Formula; Symmetry; System; Method; Near-Fermi-level density of states (DOS, window half-width ≈ 0.4 eV) [states/eV per atom]
Ca3AuAl3Ge2; P31m; neutral Al-on-Ca antisite, 27-atom cell; GGA-PBEsol; 0.261